Simulation summary

crystal, space group, case, theory, remark, specific surface energy [J/m2]
cubic perovskite RbPaO3 (100), -, -, DFT (r2SCAN), may be polar, 1.37
Pb15CrS32 (101), "I4, No. 79", -, DFT (r2SCAN), perhaps lowered by a distortion, 0.34
Zr2Mo3C5, P-6m2, (10-12) surface, DFT (LDA), -, 2.99
Cu5InSi2Se8 (010), "P1, No. 1", -, DFT (r2SCAN), -, 0.39
CaNi4B (0001), "P6/mmm, No. 191", spin-paired calculation, DFT (PBEsol), -, 1.97
PtSnS4 (01-14), "P-3m1, No. 164", -, r2SCAN+rVV10, -, 0.64
MnAuSe2, P63/mmc, (10-10) surface, DFT (r2SCAN), -, 0.30
hexagonal Laves phase Mg2Ir3Si (0001), -, -, DFT (r2SCAN), -, 1.78
CoOs3Si4 (10-14), "R3, No. 146", -, DFT (r2SCAN), -, 2.22
Nb4FeOs3Sb4 (100), "P-43m, No. 215", spin-paired calculation, DFT (r2SCAN), -, 2.40
Co7Ni2, P-31m, (10-10) surface, DFT (r2SCAN), -, 2.59
In4PbBi3 (111), "I4/mcm, No. 140", -, r2SCAN+rVV10, -, 0.51
ScGa3 (10-10), "P63/mmc, No. 194", -, DFT (r2SCAN), -, 0.90
SrCaHf2O6 (100), "Pmc21, No. 26", -, r2SCAN+rVV10, -, 1.51
Rb2AgVTe4 (001), "Fddd, No. 70", -, r2SCAN+rVV10, -, 0.16
MnGa2O4 (10-11), "R-3, No. 148", -, r2SCAN+U, -, 1.12
BaGa4O7 (111), "C2/c, No. 15", -, DFT (r2SCAN), perhaps lowered by a distortion, 1.06
ScTi5N3 (211), "Pmn21, No. 31", -, DFT (r2SCAN), -, 2.38
Mo2ReIr2B3 (0001), "P3m1, No. 156", -, DFT (r2SCAN), -, 1.97
Ni2SeS (01-12), "R3m, No. 160", -, DFT (r2SCAN), -, 0.60
Ba5SrMg2Si4O16 (001), "C2, No. 5", -, DFT (r2SCAN), -, 0.84
Ni2ZnGe3, R-3m, "(10-14) surface, no spin", DFT (r2SCAN), -, 1.04
SrScHf2N4, C2/m, (201) surface, DFT (r2SCAN), -, 1.21
cubic BaNbO3 (110), -, -, DFT (r2SCAN), -, 1.52